an optimally tuned hybrid (PBE-based, with a spin-orbit correction) gives FO7Ta3 (Cmm2) an excess of the minimum direct energy gap over Eg as predicted by the optimally tuned hybrid of 0.00 eV. an optimally tuned hybrid (PBE-based, with a spin-orbit correction) gives Ca2MgMoO6 (P21/c) an excess of the minimum direct energy gap over Eg as predicted by the optimally tuned hybrid of 0.07 eV. an optimally tuned hybrid (PBE-based) predicts that BeO4S (P3121) has an excess of the minimum direct energy gap over Eg as predicted by the optimally tuned hybrid of 0.19 eV, a tuned fraction of short-range exact exchange of 42.0 % and a mean-square spread of the Wannier orbital chosen for optimal tuning of 3.44 Å². an optimally tuned hybrid (PBE-based, with a spin-orbit correction) gives cubic perovskite GeO3Sr an excess of the minimum direct energy gap over Eg as predicted by the optimally tuned hybrid of 0.69 eV. an optimally tuned hybrid (PBE-based, with a spin-orbit correction) predicts that AuCsTe (Pnma) has an excess of the minimum direct energy gap over Eg as predicted by the optimally tuned hybrid of 0.00 eV. an optimally tuned hybrid (PBE-based, with a spin-orbit correction) predicts that CsLuS2 (P63/mmc) has an excess of the minimum direct energy gap over Eg as predicted by the optimally tuned hybrid of 0.79 eV. an optimally tuned hybrid (PBE-based, with a spin-orbit correction) predicts that tetragonal CsPb2Br5 (I4/mcm) has an excess of the minimum direct energy gap over Eg as predicted by the optimally tuned hybrid of 0.22 eV. an optimally tuned hybrid (PBE-based, with a spin-orbit correction) predicts that titanite-type AlCaO5Ta has an excess of the minimum direct energy gap over Eg as predicted by the optimally tuned hybrid of 0.07 eV. an optimally tuned hybrid (PBE-based) predicts that CaBe(CO3)2 (C2) has an excess of the minimum direct energy gap over Eg as predicted by the optimally tuned hybrid of 0.10 eV, a tuned fraction of short-range exact exchange of 39.1 % and a mean-square spread of the Wannier orbital chosen for optimal tuning of 2.01 Å². an optimally tuned hybrid (PBE-based, with a spin-orbit correction) gives CCdO3 (R32) an excess of the minimum direct energy gap over Eg as predicted by the optimally tuned hybrid of 1.30 eV. an optimally tuned hybrid (PBE-based, with a spin-orbit correction) predicts that cubic Cl3CsPb (Pm-3m) has an excess of the minimum direct energy gap over Eg as predicted by the optimally tuned hybrid of 0.00 eV. an optimally tuned hybrid (PBE-based, with a spin-orbit correction) gives GePO2F5 (C2) an excess of the minimum direct energy gap over Eg as predicted by the optimally tuned hybrid of 0.01 eV.